First-principles data

According to PBEsol ΔSCF on r2SCAN+rVV10 geometries, a surface W atom (bonded to 10 W, and to O and Si of the adsorbate; 0.1 Å above the adsorbate-free surface's top heavy atom) beside intact adsorbed Si(OEt)4 on bare W(110) (coverage 0.88 per nm²) (remark: its lab check passed, but had no case like this; partly dissociated, with a bond stretched by over 18%; at best metastable, as a reacted form is lower) has a W 4f7/2 core-level binding energy (CLBE, Fermi-level reference, aligned to one measured peak) of 31.27 eV and a W 4f7/2 binding energy shift relative to the substrate peak of -0.12 eV.